| Compound | Symmetry | Theory | Volume [Å³/atom] |
|---|---|---|---|
| Rh3Co4Pt | Pmm2, #25 | SevenNet-0 (machine-learned potential) | 12.9 |